hexagonal F<sub>10</sub>NaSb<sub>3</sub> (No. 173) by r2SCAN => closest Sb–F contact distance 1.94 Å, closest Na–F contact distance 2.31 Å
tetragonal Pt<sub>3</sub>WZn<sub>2</sub> (No. 123) by r2SCAN => closest Pt–Zn contact distance 2.67 Å, closest W–Pt contact distance 2.76 Å
tetragonal LaSn<sub>6</sub>Sr (No. 123) by r2SCAN => closest La–Sn contact distance 3.40 Å, shortest Sn–Sn distance 3.40 Å, closest Sr–Sn contact distance 3.40 Å
rhombohedral ordered Rb<sub>0.5</sub>K<sub>0.5</sub>F (No. 166) by r2SCAN => closest K–F contact distance 2.69 Å, closest Rb–F contact distance 2.79 Å
Nb2MoCu (P4/mmm) by r2SCAN => closest Nb–Cu contact distance 2.74 Å, closest Nb–Mo contact distance 2.75 Å
tetragonal HfNi<sub>2</sub>Y (No. 123) by r2SCAN => closest Hf–Ni contact distance 2.66 Å, closest Y–Ni contact distance 3.02 Å
trigonal Ga<sub>2</sub>NbTi<sub>3</sub> (No. 164) by r2SCAN => closest Ti–Ga contact distance 2.63 Å, closest Ti–Nb contact distance 2.71 Å
TiNi6Al3 (P21/m) by r2SCAN => closest Ni–Al contact distance 2.40 Å, closest Ti–Ni contact distance 2.47 Å, shortest Ni–Ni distance 2.48 Å
rhombohedral PaTe<sub>8</sub>Tl<sub>4</sub>Y<sub>3</sub> (No. 166) by r2SCAN+rVV10 => closest Y–Te contact distance 3.09 Å, closest Pa–Te contact distance 3.14 Å, closest Tl–Te contact distance 3.40 Å
rhombohedral Ga<sub>5</sub>Rh<sub>9</sub>Y<sub>4</sub> (No. 166) by r2SCAN => closest Rh–Ga contact distance 2.49 Å, closest Y–Rh contact distance 3.04 Å, closest Y–Ga contact distance 3.20 Å
Ba2GaAsTe5 (Cmc21) by r2SCAN+rVV10 => closest Ga–Te contact distance 2.60 Å, closest As–Te contact distance 2.67 Å, closest Ba–Te contact distance 3.43 Å
EuCr(PO4)2 (C2/c) by r2SCAN+U => closest P–O contact distance 1.51 Å, closest Cr–O contact distance 1.89 Å, closest Eu–O contact distance 2.45 Å
tetragonal ordered Ga<sub>0.5</sub>Al<sub>0.5</sub> (No. 141) by r2SCAN => closest Ga–Al contact distance 2.80 Å
triclinic N<sub>2</sub>OTi<sub>2</sub> (No. 1) by r2SCAN => closest Ti–N contact distance 1.90 Å, closest Ti–O contact distance 1.94 Å
C8H4ClNO2Te (P21/c) by r2SCAN+rVV10 => closest C–H contact distance 1.08 Å, closest O–N contact distance 1.30 Å, closest C–N contact distance 1.34 Å, shortest C–C distance 1.36 Å, closest C–O contact distance 1.36 Å, closest C–Te contact distance 2.05 Å
orthorhombic Rh<sub>3</sub>W (No. 59) by r2SCAN => shortest Rh–Rh distance 2.67 Å, closest W–Rh contact distance 2.68 Å